Simulation summary

r2SCAN predicts that a neutral missing K atom in CsK2Au3Sb2 (R-3m, No. 166) (supercell of 32 atoms) has an avg. 1NN radial relaxation around the defect (+ outward, − inward) of -0.036 Å and a largest displacement magnitude among host-lattice atoms of 1.670 Å.
r2SCAN predicts that the neutral B interstitial in MgZr3N (Pmmm, No. 47) (supercell of 30 atoms) has a largest displacement magnitude among host-lattice atoms of 0.090 Å.
HSE06+D3(BJ) gives PtBr2I2 (C2/m, No. 12) a calculated largest eigenvalue gap in the neighborhood of the Fermi level of 0.915 eV and a calculated energy gap between occupied and unoccupied states of 0.915 eV.
AM05 predicts that Co2Ga3Sn (Fmm2, No. 42) (remark: doubtful: it includes the strain energy of another functional's geometry) has an energy relative to the composition-weighted average of CoSn2 and CoGa2 in their I4/mcm forms of 57.07 meV/atom.
LDA gives Sr4Mg4Ga3Sn (Pm, No. 6) a volume per atom of 26.2 Å³ per atom.
HSE06 predicts that the neutral C interstitial in NbTi5Si6 (Immm, No. 71) (relative to the pure elements, supercell of 24 atoms) (remark: doubtful: it includes the strain energy of another functional's geometry) has an E_form of 1.92 eV.
HSE06 predicts that ordered Rb0.6Li0.4I(010) surface (Immm, No. 71) (9.1 Å thick) has a VBM depth below vacuum of 5.90 eV.
SevenNet-l3i5 (machine-learned potential) gives the (110) surface of In3Te (P4/mmm) (13.9 Å film) a surface energy per unit area of 0.18 J/m^2.
PBEsol predicts that Sr2Zn3Al (P-6m2, No. 187) has an electronic DOS in a window of about ±0.4 eV centered on the Fermi energy of 0.656 states/eV per atom.
PBEsol gives the (10-10) surface of Ca3NiAl3Si2 (P-62m) (5.9 Å film) a surface energy per unit area of 1.28 J/m^2.
LDA predicts that the neutral N interstitial in Y2AgGe2 (P4/mbm, No. 127) (supercell of 30 atoms) has an electronic DOS in a window of about ±0.4 eV centered on the Fermi energy of 0.401 states/eV per atom.
PET-OMAD-S (machine-learned potential) predicts that a neutral S vacancy (2-fold site) in AuSbS2 (P-1) (32-atom cell, from the pure elements) has an E_form of 1.26 eV.
PBEsol gives a neutral missing Sn atom (3-fold site) in ordered Sn0.5Ge0.5S0.25Te0.75 (R3m, No. 160) (relative to the pure elements, supercell of 32 atoms) (remark: doubtful) an E_form of 0.67 eV.
r2SCAN predicts that KRhTe2 (P-3m1, No. 164) has a unit-cell edge length a of 4.100 Å and a cell length c of 7.763 Å.
HSE06 gives a neutral missing Al atom (next to 4 Al, 2 Ir and 8 Sc) in Sc4IrAl3 (Pmmm, No. 47) (relative to the pure elements, supercell of 32 atoms) (remark: doubtful: it includes the strain energy of another functional's geometry) an E_form of 1.25 eV.
PBEsol predicts that an As atom occupying an Au lattice site in Hf4AuGeN2 (P-6m2, No. 187) (1-in-4 replacement) has an electronic DOS in a window of about ±0.4 eV centered on the Fermi energy of 0.388 states/eV per atom.